Compound & Space group & Method & Result \\
\hline
ScVGe & P4/nmm & DFT-PBEsol & E_f -0.7 eV/atom \\
Cs3InBr6 & P21/c & r²SCAN+rVV10 & calculated energy gap 3.4 eV \\